MACE-MPA-0 (machine-learned potential) predicts that Cd3As2O8 (P-1) has a bulk modulus B$_0$ of 53 GPa. PBEsol gives ordered Ge$_{0.5}$Sn$_{0.5}$S$_2$ (I-4, no. 82) a Debye temperature Θ$_D$ from the average sound velocity of 192.1 K. PET-OMat-S (machine-learned potential) gives MnFe2Co3 (P4/mmm) a V/N of 11.7 Å^3/atom. r²SCAN predicts that InGaAl2SbAs3 (Cm) has a V/N of 25.7 Å^3/atom.